We ran mBEEF on Mg₂ZnSTe₂ in Imm2 and found that its electron effective mass is 0.24 m_e.